Simulation summary

When decohesion at a (001) layer of interstitial carbon atoms in tetragonal molybdenum disilicide (space group I4/mmm) (C11b structure, 2.44 C per nm² or 1 per 4 primitive cells of the plane, neutral cell, cut between atomic planes 1.33 Å apart, with Si outermost on both sides) is calculated with RPBE on rescaled r²SCAN geometries (remark: not checked against measurements), the segregation energy per C atom from the bulk to the relaxed fracture surface (negative for an embrittler) is -3.63 eV, the relative change in relaxed W_sep vs. the pure crystal is -32.1 % and the relaxed cleavage energy (sum over both faces) is 2.95 J m-2.